First-principles data

According to r2SCAN meta-GGA, BaPtSn4 in Cmcm has a resistivity times mean free path along worst axis of 19.1 ×10⁻¹⁶ Ω m².

At the r2SCAN meta-GGA level, SrCm₂O₄ in Cmcm shows an energy of formation of -3.31 eV/atom.

According to r2SCAN meta-GGA, NbNi₅Zn₄ in P4/mmm has a mean Bader basin volume (Nb) of 13.8 Å³, a mean Bader basin volume (Ni) of 12.4 Å³ and a mean Bader basin volume (Zn) of 11.2 Å³.

According to r2SCAN+rVV10 shifted to the HSE06 gap, NaCdAlCl₆ in P312 has a refractive index at long wavelengths of 1.75, an electronic permittivity of 3.06, a refractive index at 589 nm of 1.77, a birefringence at long wavelengths of 0.031, a birefringence at 589 nm of 0.033 and a Abbe number of 45.

At the r2SCAN meta-GGA level, FeCoGa₂ in P4/mmm shows a mean Bader basin volume (Fe) of 11.7 Å³, a mean Bader basin volume (Co) of 12.2 Å³ and a mean Bader basin volume (Ga) of 12.2 Å³.

At the r2SCAN+rVV10 level, Ca₃EuBi₂O in I4mm shows a mean electron mass of 0.18 m_e.

According to r2SCAN meta-GGA, Bi6TcO12 in P-1 has a net moment of 0.00 μB/atom.

According to HSE06 hybrid DFT, LiUVO6 in P-1 has a calculated band gap of 4.13 eV.

At the r2SCAN meta-GGA level, Zr₃Ni₂Pt₂As₄ in Pm shows a states at the Fermi level per eV per atom of its element (Zr 4d) of 0.38, a states at the Fermi level per eV per atom of its element (Ni 3d) of 0.37, a states at the Fermi level per eV per atom of its element (Pt 5d) of 0.14, a states at the Fermi level per eV per atom of its element (As 4s) of 0.012 and a states at the Fermi level per eV per atom of its element (As 4p) of 0.12.

According to r2SCAN meta-GGA, Sc₄Ta₂Al₃C₃ in C2/c has a density of 5.62 g/cm³.

At the r2SCAN meta-GGA level, SmMn₆Ge₆ in P6/mmm shows an elastic constant (C11) of 250 GPa, an elastic constant (C12) of 63.5 GPa, an elastic constant (C13) of 54.5 GPa, an elastic constant (C33) of 313 GPa and an elastic constant (C44) of 79.5 GPa.

At the r2SCAN meta-GGA level, Pd₈Ge in I4/mmm shows a calculated band gap of 0.00 eV.